DFT results

A neutral S atom on As's site in GaAs (111)A (clean, 2x2 reconstruction) (lateral cell area of 1.66 nm²) was studied in r2SCAN+rVV10 (remark: this method missed its lab check; may include the trapping of the dopant's carrier), where its segregation energy from the sixth atomic layer to the second atomic layer (a threefold site) (negative if favourable) equals -0.60 eV and its segregation energy from the sixth atomic layer to the fourth atomic layer (negative if favourable) equals -0.10 eV.